DFT results

r2SCAN+rVV10 gives Ga2SnO3 (C2/m) a cell volume per atom of 13.4 A^3/atom. r2SCAN+U+rVV10 gives orthorhombic Sn$_{2}$VO$_{6}$ (Pbcn, #60) a cell volume per atom of 11.1 A^3/atom.